Calculations on a two-dimensional (2D) nanosheet of MnAsS4 (space group #12) (1 layer) with HSE06 yield a density of states within about 0.2 eV of the Fermi level of 0.143 states/eV per atom, a spin polarisation near the Fermi level of -9.38 % and a largest spin moment on one atom of 3.151 μB.
Calculations on CaCo2P2(100) (space group #139) (7.6 Å film) with r2SCAN+rVV10 yield a density of states within about 0.2 eV of the Fermi level of 0.480 states/eV per atom and a largest spin moment on one atom of 0.000 μB.